| Formula | System | Functional | Remark | Result |
|---|---|---|---|---|
| initially clean monoclinic WO3(001) with 1.8 O per nm² each replaced by 2 Br | 1.08 nm² cell | r2SCAN+rVV10 | - | E_VBM − E_vac for the upper half of the slab -7.44 eV; E_LUMO − E_vac for the upper half of the slab -6.49 eV |
| β-Si3N4(0001) with 6.0 OH and 6.0 NH per nm², after adsorbing 0.7 HCl per nm² | 1.50 nm² cell | r2SCAN+rVV10 | the starting surface has a lower form | E_VBM − E_vac for the upper half of the slab -7.14 eV; E_LUMO − E_vac for the upper half of the slab -1.75 eV |
| diamond(111), with one H on each top C atom, after replacing 13.7 H per nm² by F | 0.88 nm² cell | HSE06//r2SCAN+rVV10 | r2SCAN+rVV10 missed its lab check on level shifts | E_VBM − E_vac for the upper half of the slab -8.03 eV |
| Si(100)-(2×1), with one Br on each dimer atom, after replacing 3.4 Br per nm² by F | 1.18 nm² cell | HSE06//r2SCAN+rVV10 | r2SCAN+rVV10 missed its lab check on level shifts | E_VBM − E_vac for the upper half of the slab -6.60 eV; E_LUMO − E_vac for the upper half of the slab -4.90 eV |